Computed values

cubic SrTl(110)/hexagonal indium(III) selenide (10-10) interface
functional: r2SCAN+rVV10
shortest film–substrate distance: 2.90 angstrom
interface dipole: -1.46 eV

Fm-3m Cu(111) on I-42d CuInS2(101)
functional: r2SCAN+rVV10
shortest film–substrate distance: 2.24 angstrom
interface dipole: -0.173 eV